Calculated properties

According to PBEsol at r2SCAN's lattice, a pair made of a Hf monovacancy and a H interstitial in baddeleyite-type hafnium(IV) oxide (charge -1, at a 3-fold site of O, C1 symmetry, local vibrational mode: the highest of 3, mainly a stretch of O-H) (remark: the structure may be metastable in r2SCAN; the structure changed as it relaxed) has a mode frequency (harmonic) of 3474 1/cm.

At the LDA level, anatase TiO2 with 1 Ba for Ti and 2 interstitial H in 8 formula units (lowest arrangement found, stress-free, space group P1, the ideal anatase cell's axes a ≤ b, single domain at 0 K and fixed strain) (remark: the same calculation in r2SCAN+rVV10 missed its lab check) shows a differential permittivity along a averaged over fields from −1 to +1 MV/cm of 38.5, an induced dipole moment per unit volume along a at 1 MV/cm (stiffer bias polarity) of 3.27 μC/cm2, an a-axis stored energy density U at 1 MV/cm for the stiffer polarity of 1.62 J/cm³, an induced polarization along the a axis at 1 MV/cm for the softer field polarity of 3.37 μC/cm2 and an energy stored per unit volume at 1 MV/cm along a, in the more easily polarised sense of 1.69 J/cm³.

At the LC-ωPBE-D3(BJ)/SMD//B3LYP-D4 level, Si–Si bond cleavage in the silicon cluster model Si(SiH3)(OH)2-SiH3 by HF and H3O⁺ in aqueous solution (associative route in 1 M pre-associated etchant with 3 extra explicit solvent waters) (remark: this method missed its lab check) shows a Gibbs free energy of the reactant complex relative to the separated reactants at 25 °C of 22.9 kJ/mol, a first transition-state free energy with respect to infinitely separated reactants (silicon–fluorine bond formation and hydrogen transfer, 25 °C) of 83.3 kJ/mol, a G_rel of the intermediate (adduct, 25 °C, separated reactants as reference) of 75.4 kJ/mol, a Gibbs free energy of TS2 (Si–Si cleavage with 2 H transfers) relative to the separated reactants at 25 °C of 111.2 kJ/mol and a relative free energy of the product complex (PC) at 25 °C, with the sum of the isolated reactants set to zero of -91.6 kJ/mol.

According to LAK + Landauer transport, P at the Σ19 (116)[1-10] symmetric tilt grain boundary in bcc Mo (substituting for Mo, 3.27 solute atoms per nm²) (remark: the same calculation in r2SCAN missed its lab check on pure metals' clean boundaries; may not be converged) has an impurity-induced excess boundary resistance (resistance × area) of 0.187 fΩ m², a specific resistance of 1.08 fΩ m², a mean electron reflectivity of 56.5 % and a Landauer–Büttiker conductance per unit area of 0.5209 ×10¹⁵ S/m².

According to r2SCAN, a F interstitial in tetragonal Ru2Al3 (I4/mmm) (F at its preferred site, with 3 Al and 1 Ru in its coordination shell) has an energy quantum of the softest of the three localised fluorine vibrations with the host held fixed of 15 meV, an intermediate ħω of the three localized F modes in a rigid host lattice of 20 meV and a vibrational quantum hν of F in a rigid host (stiffest of three modes) of 72 meV.

According to HSE06, Zr-site Ru in monoclinic zirconium(IV) oxide (P21/c) (total spin moment of 1 μB in the -3 charge state and 0 μB in the -4 charge state, with a metastable structure in the -4 charge state) (remark: one charge is never the lowest (negative U); it has rearranged away from the named sites) has a (4-/3-) transition level above the valence band of 4.99 eV and a (4-/3-) transition level below the conduction band of 0.30 eV.

At the PBEsol on rescaled r2SCAN geometries level, a freestanding [2-1-10]-oriented nanowire, 0.81 nm in diameter, of hexagonal osmium (P63/mmc) (10 atoms per period) (remark: this method missed its lab check on elements' work functions) shows a work function of 5.10 eV.

According to LAK on r2SCAN geometries, an O atom (bonded to 1 In, 2 Ga and 1 Zn at 1.82 to 2.26 Å) in amorphous In-Ga-Zn-O (In:Ga:Zn = 3:1:2) (pristine, quenched model 2) (remark: such values missed their lab check; a learned potential made the glass) has a C_Q (e²qQ/h) of ¹⁷O of -2.91 MHz.

According to TASK on r2SCAN geometries, ZnO (P63mc) with In on 1.39% of the Zn sites (5.9×10²⁰ cm⁻³) (periodic array of neutral dopants, at the undoped r2SCAN lattice, no spin-orbit coupling) (remark: not checked against measurements) has an EF − EC (undoped host with the same number of electrons in jellium) of 0.793 eV.

At the binary-encounter-Bethe (BEB) theory on Hartree-Fock orbitals with an ωB97M-V threshold level, gaseous IrH(PF3)3 (name: hydridotris(trifluorophosphine)iridium) (remark: not checked against measurements; Hartree-Fock's electronic state may differ from DFT's) shows an electron-impact total ionization cross section (TICS) at 70 eV of 19.1 Å², an electron-impact total ionization cross section (TICS) at 100 eV of 20.2 Å², an electron-impact total ionization cross section (TICS) at 200 eV of 18.1 Å², an electron-impact total ionization cross section (TICS) at 500 eV of 11.8 Å² and an electron-impact total ionization cross section (TICS) at 1000 eV of 7.46 Å².

According to PBEsol, the band of the N-H stretch of weakly hydrogen-bonded NH bonded to Mo and Si (one mode per cell) at the reacting site after the step N-H* + MoO2Cl2 → N-MoO2Cl* + HCl on Si(100)-(2×1):H,NH2 (one of each per dimer, NH2 at the same end of every dimer in a row) (supercell cross-section 1.2 nm²) (remark: not checked against measurements; the product may have lower forms; rough, from few k-points) has an integrated IR absorption intensity per cell, summed over both in-plane polarisations of 2500 km/mol.

According to r2SCAN, an O atom (bonded to 2 In, 1 Ga and 1 Zn; 3.67 Å from the defect) at interstitial H (charge +1; as a hydroxyl; nearest metals Ga at 2.5 Å, In at 2.7 Å, Ga at 2.8 Å, Zn at 2.8 Å and In at 2.9 Å) in amorphous In-Ga-Zn-O (In:Ga:Zn = 2:2:1) (remark: such values missed their lab check; a learned potential made the glass) has a C_Q (e²qQ/h) of ¹⁷O of 2.88 MHz and a quadrupolar asymmetry parameter ηQ of 0.79.

At the r2SCAN level, an O atom (bonded to 3 Ga; 2.83 Å from the defect) at interstitial H (charge -1; as a hydroxyl; nearest metals Ga at 2.3 Å, Zn at 2.4 Å, Ga at 2.5 Å, Ga at 2.6 Å and Ga at 2.7 Å) in gallium zinc oxide (amorphous, 5 Ga per 1 Zn) (remark: such values missed their lab check; a learned potential made the glass; metals trap two of the electrons, and in HSE06 such forms are almost never as stable as charge +1; includes a lasting rearrangement of the glass) shows a C_Q (e²qQ/h) of ¹⁷O of 5.03 MHz and a quadrupolar asymmetry parameter ηQ of 0.83.

At the r2SCAN level, Ca and Ti co-doped wurtzite GaN (8.33% and 8.33% of cation sites, respectively) ((0001) film, +2% biaxial strain, one Ga40Ca4Ti4N48 SQS, single-domain) (remark: the same calculation in r2SCAN+rVV10 missed its lab check) shows an effective d33 of a film clamped by its substrate, along the film normal of 5.14 pm/V.

According to TASK on r2SCAN geometries, In2O3 (Ia-3) with Zr on 3.12% of the In sites (9.5×10²⁰ cm⁻³) (periodic array of neutral dopants, site beside 6 O, at the undoped r2SCAN lattice, site symmetry 2, no spin-orbit coupling) (remark: not checked against measurements; another form is close in energy, and other methods may prefer it) has a number of free electrons per dopant atom of 1.

According to PW6B95-D3(BJ)//ωB97X-D3(BJ), the addition reaction MoO2Br2 + BH3 → MoH(O)(BH2O)Br2 in the gas phase (remark: not checked against measurements) has a ΔH_rxn at 298 K of -95.3 kJ/mol.

At the HSE06 on r2SCAN+rVV10 geometries level, polar orthorhombic (Pca21) HfO2 with Si on 3.12% of the cation sites (stress-free, one quasi-random Hf31SiO64 cell, lowest unconstrained path found for polarization reversal in 32 formula units) (remark: not checked against measurements) shows a transition-state energy for polarization switching, relative to the initial polar state of 26.2 meV per formula unit.

According to a collision-limit estimate on ωB97M-V//PBE0-D3(BJ), the gas-phase reaction [Mg(NHMe)2]2 → 2 Mg(NHMe)2 (remark: not checked against measurements) has a log₁₀ of the upper-bound high-pressure-limit rate coefficient in s⁻¹ at 200 °C of -8.0, a log₁₀ of the upper-bound high-pressure-limit rate coefficient in s⁻¹ at 300 °C of -3.2 and a log₁₀ of the upper-bound high-pressure-limit rate coefficient in s⁻¹ at 400 °C of 0.2.

According to r2SCAN, Rh on Si's site in zinc-blende SiGe (F-43m) (an ordered alloy, in its lowest form at each charge) (remark: the same atoms are lower as another defect; not checked against measurements) has a relaxation volume in charge state 0 of -1.0 Å³, a biaxial strain coefficient of the defect formation energy ((001) plane, tensile positive), lowest value over all orientations, charge state 0 of -32 meV/%, a maximum dE_f/dε over defect orientations for biaxial tensile strain in the (001) plane, charge state 0 of 26 meV/%, a strain derivative of the defect formation energy for uniaxial stress along [110] (tensile strain positive), charge state 0, minimum over defect orientations of -60 meV/% and a maximum ∂E_form/∂ε over orientations, uniaxial tension along [110] with lateral relaxation, charge state 0 of 29 meV/%.

At the transition-state theory on rev-vdW-DF2//r2SCAN+rVV10 level, the reaction N-H* + Hf(NMe2)4 → N-Hf(NMe2)3* + HNMe2 (Hf(NMe2)4 = tetrakis(dimethylamido)hafnium) at a full inhibitor layer of acetylacetone (enol) (bound by Hacac + NH2* → C5H7O2* + NH3; 3.4 per nm²), less one molecule per cell, on amorphous Si3N4 with surface densities of 4.3 NH2 and 4.3 NH per nm² (in-plane cell area 1.16 nm², pressure of the gas 10 Pa) (remark: not checked against measurements; its edge-sharing tetrahedra may be unusually reactive; one patch of a glass that a learned potential made; the slab has a lower form; with estimated vibrations) shows an Arrhenius activation energy of the surface reaction starting from the adsorbed state at 250 °C of 2.33 eV, a decadic logarithm of the rate coefficient in s⁻¹ for reaction out of the adsorbed state at 250 °C of -9.3, a decadic logarithm of the reverse reaction rate constant, k in s⁻¹, at 250 °C of 10.0 and a log10 of the fraction of impinging molecules that react at 250 °C of -24.8.

At the r2SCAN+rVV10 level, the reaction Si-C + HF → Si-F + H-C of one molecule with one Si-C bond in amorphous Si36N22C28H54 (SiCN:H, [H] = 39 at.%) (in the product state for a single 1.92 Å bond selected for its low transition-state energy, attacked Si coordinated by 2 N and 2 C, leaving C by 1 H and 3 Si at 93°, 102° and 146° to that bond) (remark: the glass is a bond-switching model) shows a net charge on the attacked Si by Bader partitioning of 3.02 e, a net Bader charge on the departing C of -1.46 e, a Bader charge on the F atom of the molecule of -0.87 e and a QTAIM charge of the transferred H atom of 0.06 e.

At the PBEsol level, W5Si3 (I4/mcm) (remark: not checked against measurements) shows a G/A (ballistic) across (001) of 0.444 ×10¹⁵ S/m², a G/A (ballistic) across (100) of 0.515 ×10¹⁵ S/m², a G/A (ballistic) across (110) of 0.492 ×10¹⁵ S/m², a G/A (ballistic) across (101) of 0.474 ×10¹⁵ S/m², a G/A (ballistic) across (111) of 0.482 ×10¹⁵ S/m² and a direction-averaged specific Sharvin conductance of 0.495 ×10¹⁵ S/m².

According to transition-state theory on optB88-vdW//r2SCAN+rVV10, the reaction O-H* + Si(OH)(OtBu)3 → O-Si(OtBu)3* + H2O (Si(OH)(OtBu)3 = tris(tert-butoxy)(hydroxy)silane) on methylated amorphous SiO2 with 2.8 Si-CH3/nm² and 1.4 OH/nm² (model of SiOCH) (in-plane cell area 1.45 nm², pressure of the gas 10 Pa) (remark: r2SCAN+rVV10 missed its lab check on sticking probabilities; one patch of a glass that a learned potential made; the slab may have a lower form; with estimated vibrations) has a log10 of the net turnover frequency in s⁻¹ at 150 °C, neglecting competing reactions of -7.4, a log10 of the net turnover frequency in s⁻¹ at 250 °C, neglecting competing reactions of -6.8, a log10 of the net turnover frequency in s⁻¹ at 350 °C, neglecting competing reactions of -6.3 and a log10 of the net turnover frequency in s⁻¹ at 450 °C, neglecting competing reactions of -6.0.

At the r2SCAN+rVV10 level, the reaction [C4H7O]* + Hf(NMe2)4 → NMe2* + [C4H7O]Hf(NMe2)3* (Hf(NMe2)4 = tetrakis(dimethylamido)hafnium) at a full inhibitor layer of butanal (bound by butanal → C4H7O* + ½ H2; 5.6 per nm²), less one molecule per cell, on bare TiN(100) (1.78 nm² cell) (remark: an unconfirmed saddle) shows a dTS(Hf–O), reacting atoms of 3.06 angstrom, a dTS(N–Ti), reacting atoms of 3.33 angstrom and a dTS(Hf–N), reacting atoms of 2.16 angstrom.